First-principles data

Calculations on NiGeTe4 (P2/m) with DFT-HSE06 yield a calculated band gap of 0.0 eV.
With DFT-r2SCAN, we obtain for KPuO₂ (P6₃/mmc, #194) a calculated band gap of 0.4 eV.
Calculations on LiBaHg2F8 (P-1) with DFT-HSE06 yield a calculated band gap of 0.0 eV.
Calculations on KCuZrF₇ (Cmcm, #63) with DFT-r2SCAN yield a calculated band gap of 1.6 eV.